Calculated properties

- lithium bismuthide (Li3Bi) [#194]: PET-OMat-S (machine-learned potential) lowest optical phonon at the zone centre (negative if imaginary) 37.45 cm⁻¹
- ScInO3 [R-3], +1% biaxial strain in the (0001) plane: PBEsol lowest optical phonon at the zone centre (negative if imaginary) 126.0 cm⁻¹, mean electronic relative permittivity 4.461, long-wavelength refractive index (mean over directions) 2.112, birefringence (extraordinary less ordinary index) -0.174
- Tl2RbBiI6 [Fm-3m]: SevenNet-0 (machine-learned potential) lowest optical phonon at the zone centre (negative if imaginary) -27.91 cm⁻¹
- Na2CoNiO4 [#164]: SevenNet-0 (machine-learned potential) lowest optical phonon at the zone centre (negative if imaginary) -54.75 cm⁻¹
- ordered CdS0.25Se0.5Te0.25 [#156], (0001) plane strained biaxially by -1%: PET-OMAD-S (machine-learned potential) lowest optical phonon at the zone centre (negative if imaginary) 18.88 cm⁻¹
- LaPd2Al3 [#191]: PET-OMat-S (machine-learned potential) lowest optical phonon at the zone centre (negative if imaginary) 102.4 cm⁻¹
- nitratine (sodium nitrate) [#167]: PBE lowest optical phonon at the zone centre (negative if imaginary) 58.30 cm⁻¹
- In2AlN2Sb [#44]: PET-OMat-S (machine-learned potential) lowest optical phonon at the zone centre (negative if imaginary) 51.83 cm⁻¹